LuYMg8Rb2Sb8 (space group No. 12) | PBEsol | mean interatomic distance between lutetium and its 6 nearest neighbouring atoms 3.180 Å | mean interatomic distance between yttrium and its 6 nearest neighbouring atoms 3.206 Å